First-principles data

YRhPtIn (F-43m); r2SCAN; unscreened Drude ħω_p 5.87 eV; energy of the lowest-lying plasmon 12.70 eV; plasmonic quality factor −ε_1/ε_2 at 633 nm 0.22; solar absorptance of an opaque sample 39 %; luminous transmittance T_lum for a 10 nm thin film 38 %; mean interband ε″ (800–2500 nm) 20